Calculated properties

Within DFT-HSE06, BiCuTe2 (space group #186) is found to have a calculated E_gap of 1.02 eV.

Rb2BaO2 (space group #164) was studied in DFT-HSE06, where its calculated E_gap equals 2.41 eV.